{"formula": "amorphous Ga-Zn mixed oxide with a molar Ga-to-Zn ratio of 5:1", "case": "O atom (bonded to 3 Ga; 2.74 Å from the defect) at an O vacancy holding two H (charge 0; as two H on metals; the missing O was bonded to 3 Ga; nearest metals Ga at 1.8 Å, Ga at 2.1 Å, Ga at 2.2 Å, Ga at 3.1 Å and Zn at 3.4 Å)", "xc": "LAK on r²SCAN geometries", "remark": "such values missed their lab check; a learned potential made the glass", "quadrupole coupling C_Q of ¹⁷O [MHz]": 4.64}